At the PBEsol level, antifluorite potassium telluride shows a wavenumber of the lowest-lying optical phonon at the Brillouin zone centre (negative if imaginary) of 104.9 cm^-1.
According to PBEsol, AlIn3S2Se4 (Cm) has a wavenumber of the lowest-lying optical phonon at the Brillouin zone centre (negative if imaginary) of 36.69 cm^-1, a mean high-frequency relative permittivity of 5.418 and a n∞ (orientational average) of 2.328.
According to PBEsol, In2Al3As3P2 (R3m) has a wavenumber of the lowest-lying optical phonon at the Brillouin zone centre (negative if imaginary) of 40.59 cm^-1.
According to PBEsol, CoPtSi (F-43m) (on the lattice of IrPtSi) has a wavenumber of the lowest-lying optical phonon at the Brillouin zone centre (negative if imaginary) of 188.2 cm^-1.
According to GFN1-xTB (tight binding), 2H-tungsten disulfide (+1.12% shear strain between [11-20] and [0001]) (remark: doubtful: it relaxed to a cell whose proportions differ from the given one's by over 8%) has a wavenumber of the lowest-lying optical phonon at the Brillouin zone centre (negative if imaginary) of 22.26 cm^-1.
According to HSE06, ruthenium monosilicide (Pnma) has a wavenumber of the lowest-lying optical phonon at the Brillouin zone centre (negative if imaginary) of 124.7 cm^-1.
At the PET-OMat-S (machine-learned potential) level, HfCuSi2 (P4/nmm) (-2.4% biaxial strain in the (001) plane) shows a wavenumber of the lowest-lying optical phonon at the Brillouin zone centre (negative if imaginary) of 99.65 cm^-1.
According to PBEsol, AgGaTe2O8 (C2/m) has a wavenumber of the lowest-lying optical phonon at the Brillouin zone centre (negative if imaginary) of 48.53 cm^-1.
At the HSE06+D3(BJ) level, copper metasilicate (Pmma) (-3% uniaxial strain along [010]) (remark: not the ground state) shows a wavenumber of the lowest-lying optical phonon at the Brillouin zone centre (negative if imaginary) of 51.40 cm^-1.
According to r²SCAN, platinum ditelluride (P-3m1) has a wavenumber of the lowest-lying optical phonon at the Brillouin zone centre (negative if imaginary) of 110.9 cm^-1.
According to MACE-MPA-0 (machine-learned potential), MoCr7 (I4/mmm) (+2% biaxial strain in the (001) plane, other dimensions held) has a wavenumber of the lowest-lying optical phonon at the Brillouin zone centre (negative if imaginary) of 148.1 cm^-1.
At the r²SCAN level, SiGe (P3m1) shows a wavenumber of the lowest-lying optical phonon at the Brillouin zone centre (negative if imaginary) of 71.24 cm^-1.